a 3-atom Sb cluster on Si(100)-(2×1), with one H on each dimer atom, unreacted with the surface by rev-vdW-DF2 (remark: the same calculation in r2SCAN+rVV10 missed its lab check; rests on an intact structure that is metastable against reacting with the surface; the flat form isn't level) -> energy of the heaped or upright form relative to the flat-lying form -0.05 eV
a 4-atom Re cluster on β-Si3N4(10-10) with 4.5 NH2 and 4.5 NH per nm², unreacted with the surface by r2SCAN+rVV10 (remark: this method missed its lab check; may include a change of the surface itself; rests on an intact structure that is metastable against reacting with the surface) -> energy of the heaped or upright form relative to the flat-lying form -0.68 eV